First-principles data

ordered Si0.5Ge0.5S2 (space group I41/a) was studied in MACE-MPA-0+D3(BJ) (machine-learned potential), where its Voigt–Reuss–Hill shear modulus equals 12.96 GPa, its Young's modulus E in the Hill approximation equals 32.69 GPa, its maximum zone-centre phonon frequency ω_max of the modelled cell equals 531.2 cm⁻¹, its mixing enthalpy with respect to P42/nmc GeS2 and P42/nmc SiS2 equals -10.78 meV per atom and its Voigt-Reuss-Hill Poisson ratio ν_VRH equals 0.261.
A silicon-for-carbon substitution in Y2CI2 (space group R-3m) (1 in 7) was studied in DFT-LDA (remark: doubtful: it includes the strain energy of another functional's geometry), where its ΔE_sub equals -0.31 eV.
A hafnium-for-titanium substitution (site 1 of 2) in Ti3NbO8 (space group C2/m) (1 in 12) was studied in r2SCAN meta-GGA (remark: doubtful), where its ΔE_sub equals -1.02 eV.
Within WC, a sulfur-for-bromine substitution in HgBa2O2Br2 (space group C2/m) (1 in 8) is found to have a calculated largest energy gap near the Fermi level of 2.665 eV and a calculated ε(lowest unoccupied) − ε(highest occupied) of 0.032 eV.
The (11-20) facet of Sn6AuNi3 (space group R-3m) (8.5 Å film) was studied in DFT (PBEsol), where its specific surface energy equals 0.91 J m-2.
Within DFT-LDA, Ni2PtCo3 (space group C2/m) (remark: doubtful: it includes the strain energy of another functional's geometry) is found to have a formation energy of 0.05 eV per atom.
Within r2SCAN meta-GGA, a neutral oxygen-site vacancy (next to 2 Mg and 2 Ni) in Ni2MgO5 (space group C2221) (32-atom cell) is found to have a net spin magnetic moment per cell of 0.001 μB and a max. atomic spin moment ms of 1.623 μB.
The (11-20) surface of In3Al2P3Sb2 (space group R3m) (6.3 Å film) was studied in HSEsol, where its conduction band minimum below the vacuum level equals 4.56 eV.
Within MS-B86bl, a vanadium-for-silicon substitution in A15 trimolybdenum silicide (space group Pm-3n) (1 in 8) is found to have an electronic density of states near the Fermi level (within about 0.4 eV) of 0.560 states/eV per atom.
Zn2Ag6Au (space group C2/m) was studied in r2SCAN meta-GGA, where its min. internuclear distance equals 2.635 Å.
Within DFT-LDA, Au2Cs3Br (space group P4/mmm) (remark: doubtful: it includes the strain energy of another functional's geometry) is found to have a formation energy of -0.76 eV per atom.
Within HISS+SOC, AuV5 (space group P2/m) is found to have an electronic density of states near the Fermi level (within about 0.4 eV) of 0.572 states/eV per atom.